DFT results

formula & symmetry & functional & remark & near-Fermi-level density of states (DOS, window half-width ≈ 0.2 eV) [states/eV per atom] \\
\hline
Au3La & Fm-3m & PBE & doubtful & 0.356 \\